rhombohedral ordered In0.5Al0.5N (R3m, rhombohedral)
functional: PBEsol
lowest optical phonon at the zone centre (negative if imaginary): 62.95 cm⁻¹

trigonal La2PdAl6 intermetallic (P-3m1, trigonal)
functional: PET-MAD-S 1.6 (machine-learned potential)
lowest optical phonon at the zone centre (negative if imaginary): 77.21 cm⁻¹